| Formula | Symmetry | System | Functional | Theoretical energy band gap [eV] |
|---|---|---|---|---|
| VCo₆Ge | P4/mmm, No. 123 | -1.5% biaxial strain in the (001) plane | PBEsol+DMFT | 0.00 |